Computed values

GGA-PBEsol gives S substituting for Sc at the coincidence interface of Al3Sc(111) with Si-terminated 3C-SiC(111) (one solute atom per 1.16 nm², with SiC strained 4.1% and 4.1% to fit a 4:13 surface-cell match at 13.9° rotation) (remark: the same calculation in r2SCAN missed its lab check; an idealized interface, with no sites tried inside the SiC; the conductor would break within itself first; includes a transfer of charge that parted faces wouldn't have) a Rice-Wang change in the work of separation per solute atom (negative if embrittling) (solute on the SiC fracture surface) of -0.09 eV.

HSE gives an O vacancy in amorphous In-Ga-Zn oxide (In:Ga:Zn = 2:1:2) (mean over 3 sites with 2 In + 2 Zn around the O site) (remark: a learned potential made the glass; probably too shallow; leaves out levels buried in the valence band; some of its traps are shallow in r2SCAN, and may ionise in a larger cell) a filled Kohn-Sham defect level relative to the conduction band minimum (charge 0) of -0.86 eV.

LC-ωPBE-D3(BJ)/SMD//B3LYP-D4 with no outer waters and a literature proton hydration energy predicts that the electrode reaction [Fe(C₂O₄)(H₂O)₄]⁺ + e⁻ = [Fe(C₂O₄)(H₂O)₄] in aqueous solution (ligand, in any protonation state: oxalate) (remark: the same calculation in ωB97M-V/SMD missed its lab check; the method's mean absolute error on like measurements is 0.44 V) has a standard reduction potential vs SHE of 1.19 V.

r²SCAN gives titanium-doped R3m InGaZnO₄ with a dopant concentration of 3.1×10²¹ cm⁻³ (25% of the indium sites) (crystal with separate Ga and Zn layers, neutral dopants in a periodic supercell, undoped r2SCAN lattice parameters, without SOC) (remark: not checked against measurements; dopant states pin the Fermi level, so the carrier count is an estimate) a mean energy of the second-lowest minority-spin Ti d level in the conduction band (above the valence band edge) of 4.94 eV, a bottom of the second-lowest minority-spin Ti d level in the conduction band (above the valence band edge) of 3.82 eV, a top of the second-lowest minority-spin Ti d level in the conduction band (above the valence band edge) of 6.87 eV, a filling of the second-lowest minority-spin Ti d level in the conduction band of 0.0 % and a share on Ti of the second-lowest minority-spin Ti d level in the conduction band of 61 %.

r2SCAN ΔSCF on r2SCAN+rVV10 geometries predicts that an O atom (bonded to C, and to Ti of the surface; one of 2 alike) of intact adsorbed W(CO)6 on clean (001) face of TiSi₂ in the C54 structure (adsorbed at a surface density of 0.64 × 10¹⁴ per cm²) (remark: its lab check passed, but had no case like this; the thin slab distorts; the surface is metastable, as it has a lower form; at best metastable, as a reacted form is lower) has a core-level O 1s binding energy (from the Fermi level, calibrated to one measured line) of 530.25 eV.

LAK with a full core hole on r2SCAN geometries predicts that an O atom (neighbours In at 2.04 Å (which has 4 O), In at 2.08 Å (6 O), In at 2.15 Å (5 O); 2.31 Å from the defect) at an O vacancy (charge 0; the missing O was bonded to 4 In; nearest metals In at 1.8 Å, In at 2.0 Å, In at 2.6 Å, In at 3.0 Å and In at 3.7 Å) in amorphous In2O3 (1 eV broadening, energy scale calibrated to ZnO's measured peak) (remark: such values missed their lab check; a learned potential made the glass; it may ionize in a larger cell) has an onset of the O K-edge absorption (where the cross-section reaches 0.25 Mb) of 530.88 eV, a centroid of the O K-edge absorption (over 528 to 548 eV) of 538.21 eV, a peak energy of the O K-edge absorption (1st of 4 peaks) of 532.6 eV, a peak energy of the O K-edge absorption (2nd of 4 peaks) of 534.4 eV, a peak energy of the O K-edge absorption (3rd of 4 peaks) of 537.3 eV and a peak energy of the O K-edge absorption (4th of 4 peaks) of 539.8 eV.

PBEsol ΔSCF on r2SCAN+rVV10 geometries predicts that an O atom (bonded to H and C, and to Ga of the surface) of intact adsorbed MeOH on clean (110) surface of GaAs (adsorbed at a surface density of 0.74 × 10¹⁴ per cm²) (remark: its lab check passed, but had no case like this) has a core-level O 1s binding energy (from the vacuum level of the adsorbate-free surface, calibrated to one measured line) of 538.52 eV.

LAK ΔSCF on r2SCAN geometries gives an O atom (neighbours Zn at 1.92 Å (which has 3 O), Zn at 1.98 Å (4 O), In at 2.15 Å (6 O); 2.23 Å from the defect) at an O vacancy holding one H (charge -1; as H on metal; the missing O was bonded to 1 In and 3 Zn; nearest metals Zn at 1.5 Å, Zn at 1.7 Å, Zn at 1.8 Å, Zn at 2.6 Å and Zn at 2.9 Å) in amorphous In-Zn oxide (In:Zn = 1:3) (remark: not checked against measurements; a learned potential made the glass; metals trap two of the electrons, and in HSE06 such forms are almost never as stable as charge +1; without the cell's charged background, about 0.2 eV higher per unit of positive charge) a core-level O 1s binding-energy shift (relative to its element's mean in the defect-free film) of -0.74 eV.

r²SCAN gives wurtzite GaN with Gd on 8.33% of the cation sites (stress-free, one quasi-random Ga44Gd4N48 cell, single domain) (remark: not checked against measurements) an elastic constant C11 of 316 GPa, an elastic constant C12 of 131 GPa, an elastic constant C13 of 105 GPa, an elastic constant C33 of 332 GPa and an elastic constant C44 of 86 GPa.

RPBE//rev-vdW-DF2 predicts that CH₂N(CH₂)CHCH on Ni-terminated δ-Ni₂Si(100), axes b < a < c (remark: the same calculation in rev-vdW-DF2 missed its lab check) has a formation energy (against CH4(g), NH3(g) and H2(g)) of 6.50 eV.

r²SCAN gives a defect pair of N-site P and N-site F in gallium nitride (GaN) (lowest-energy structure taken separately for each charge) (remark: not checked against measurements) a lowest principal value of the elastic dipole (positive if it expands the crystal) (charge 0) of 13.2 eV, a middle principal value of the elastic dipole (positive if it expands the crystal) (charge 0) of 26.7 eV and a highest principal value of the elastic dipole (positive if it expands the crystal) (charge 0) of 32.1 eV.

PBE0-D3(BJ)//ωB97X-D3(BJ) predicts that the gas-phase reaction e + Rh(CO)(PH₃) → PH₃⁺ + Rh(CO) + 2e (remark: not checked against measurements) has a thermochemical threshold energy at 0 K of 11.18 eV.

ωB97X-D3(BJ) predicts that gaseous c-C5F8⁻ (doublet, anion of: octafluorocyclopentene) has a least positive Hirshfeld charge on one F atom of -0.14 e, a most positive Hirshfeld charge on one F atom of -0.09 e, a least positive Hirshfeld charge on one C atom of -0.14 e, a most positive Hirshfeld charge on one C atom of 0.09 e, a lowest Hirshfeld spin population on one F atom of 0.00 and a highest Hirshfeld spin population on one F atom of 0.07.

scalar-relativistic r2SCAN gives a single gas-phase pair of neutral He and Tc atoms (for the lowest state found, signed by the polarity of the technetium end) a dipole moment (0.07 Å apart) of -0.84 D, a dipole moment (0.1 Å apart) of 0.30 D, a dipole moment (0.125 Å apart) of 0.32 D, a dipole moment (0.15 Å apart) of 0.34 D, a dipole moment (0.2 Å apart) of 0.37 D and a dipole moment (0.25 Å apart) of 0.42 D.

transition-state theory on rev-vdW-DF2//r2SCAN+rVV10 gives the reaction O-[C3H9Si]* + Ru(EtCp)(dmpd) → O-Ru(EtCp)* + [C3H9Si]dmpd (Ru(EtCp)(dmpd) = (2,4-dimethylpentadienyl)(ethylcyclopentadienyl)ruthenium) at a full inhibitor layer of (dimethylamino)trimethylsilane (bound by SiMe3(NMe2) + H* → SiC3H9* + C2H7N; 2.8 per nm²) on a-SiO₂ (4.1 OH/nm²) (1.45 nm² supercell, gas pressure 10 Pa) (remark: not checked against measurements; from a constrained structure, not a true saddle; one patch of a glass that a learned potential made; the slab has a lower form; with estimated vibrations) a log10 of the rate constant of the reaction from the adsorbed state in s⁻¹ (250 °C) of -25.2.

HSE06 ΔSCF on r2SCAN geometries gives an In atom (with a share of the trapped electrons; neighbours O at 2.11, 2.21 and 2.39 Å; nearest metal Ga at 2.97 Å; 1.5 Å from the defect) at an O vacancy (charge 0; the missing O was bonded to 1 In, 1 Ga and 2 Zn; nearest metals In at 1.5 Å, Ga at 1.8 Å, Zn at 2.2 Å, Zn at 2.7 Å and Ga at 3.5 Å) in amorphous phase of InGaZnO₄ (3 K/ps quench) (remark: not checked against measurements; a learned potential made the glass; includes a lasting rearrangement of the glass) a core-level In 3d binding-energy shift (relative to its element's mean in the defect-free film) of -0.35 eV.